First-principles data

[a collision-limit estimate on ωB97M-V//PBE0-D3(BJ)] gas-phase reaction Si(CH2SiMe3)Cl3 → SiCl3 + CH2SiMe3 (remark: not checked against measurements): log10 of an upper bound on the high-pressure rate constant in s⁻¹ (200 °C) = -24.2, log10 of an upper bound on the high-pressure rate constant in s⁻¹ (300 °C) = -16.3, log10 of an upper bound on the high-pressure rate constant in s⁻¹ (400 °C) = -10.9